Computed values

- platinum silicide in Pnma, (001) surface, outer planes as cut: Si/Pt/Pt/Si at depths of 0.0/0.7/1.3/2.0 Å, axes: 5.7 × 3.6 × 6.0 Å: optB88-vdW//rev-vdW-DF2 (remark: not checked against measurements) surface energy 1.51 J/m²